First-principles data

rhombohedral Li₃Be₂GeSi [R3m] was studied in r2SCAN meta-GGA, where its formation energy equals -0.14 eV/atom. Within optB86b-vdW, orthorhombic Ca₂In₃I₇ [Immm] is found to have a formation energy of -0.98 eV/atom. Within HSE06 hybrid DFT, monoclinic Na₅AgSb₂S₆ [Pm] is found to have a formation energy of -0.81 eV/atom. orthorhombic GeP₂S [Pmn2₁] was studied in r2SCAN+rVV10, where its formation energy equals -0.12 eV/atom. Within r2SCAN meta-GGA, WC-type MoC is found to have a formation energy of -0.16 eV/atom. Experiment gives it a formation enthalpy of -8.4 kJ/mol (simple hexagonal, 298 K). ZrTiN2 [R-3m] was studied in r2SCAN meta-GGA, where its formation energy equals -1.88 eV/atom. Within r2SCAN+rVV10, rhombohedral Li₃InTe₂I₂ [R-3m] is found to have a formation energy of -1.01 eV/atom. orthorhombic Ac₂BeO₄ [Pnma] was studied in r2SCAN meta-GGA, where its formation energy equals -3.42 eV/atom. Within r2SCAN meta-GGA, orthorhombic CeTh₂O₆ [Immm] is found to have a formation energy of -4.03 eV/atom. Nd3Gd(BO3)4 [Pm] was studied in r2SCAN meta-GGA, where its formation energy equals -3.29 eV/atom. Within optB86b-vdW, trigonal Ca₂Ga₂O₂Se₃ [P-3m1] is found to have a formation energy of -1.76 eV/atom. Within r2SCAN meta-GGA, trigonal K₃ScV₂O₈ [P-3m1] is found to have a formation energy of -2.80 eV/atom. tetragonal PtAu [P4/nmm] was studied in r2SCAN meta-GGA, where its formation energy equals 0.03 eV/atom. cubic Ti₃Ru₄Sb [Im-3m] was studied in r2SCAN meta-GGA, where its formation energy equals -0.65 eV/atom. orthorhombic TaNiH₃ [Cmcm] was studied in r2SCAN meta-GGA, where its formation energy equals -0.11 eV/atom. Within r2SCAN meta-GGA, orthorhombic Au₂Sn [Cmcm] is found to have a formation energy of -0.07 eV/atom.